Computed values

* orthorhombic Sc<sub>3</sub>GaAl<sub>2</sub>N<sub>6</sub> (Amm2, #38), +1.2% biaxial strain in the (100) plane: r2SCAN volume 12.0 Å³ per atom
* tetragonal Cu<sub>2</sub>FCl (P4/mmm, #123), at 4 GPa: PBEsol (remark: doubtful) density of states within about 0.2 eV of the Fermi level 0.044 states/eV per atom
* rhombohedral Ti<sub>3</sub>TaCo<sub>8</sub> (R3m, #160): MS2 (remark: doubtful: it includes the strain energy of another functional's geometry) energy of formation -0.32 eV per atom
* trigonal Co<sub>2</sub>NiSi<sub>6</sub> (P-3m1, #164), -0.5% biaxial strain in the (0001) plane: GFN1-xTB (tight binding) volume 13.9 Å³ per atom
* cubic lead hafnium oxide, at 2 GPa: PBE mean electron mass 0.27 electron masses
* tetragonal PtNiSi<sub>2</sub> (P4mm, #99), +3% uniaxial strain along [100]: PBEsol volume 13.0 Å³ per atom
* cubic PbTiO3 (Pm-3m): GW (G0W0@PBE) calculated band gap 2.84 eV
* AlBNAs (P-6m2): PBE+D3(BJ) calculated band gap 0.60 eV
* Ga4N3As (R3m): PBE volume 14.6 Å³ per atom
* trigonal TaWS<sub>2</sub>Se<sub>2</sub> (P3m1, #156), +1.5% biaxial strain in the (0001) plane: PBE+D3(BJ) density of states within about 0.2 eV of the Fermi level 0.430 states/eV per atom, energy relative to the unstrained cell 6.344 meV/atom, mean in-plane stress, positive in tension 3.529 GPa
* trigonal HgBe<sub>3</sub>S<sub>3</sub>Se (P3m1, #156): PBE elastic constant C13 38.50 GPa, elastic constant C33 182.8 GPa, elastic constant C44 36.61 GPa
* tetragonal CuAuGa<sub>2</sub>Se<sub>4</sub> (I-4, #82), on the lattice of CuAgGa2Se4: B3LYP calculated smallest direct gap 1.102 eV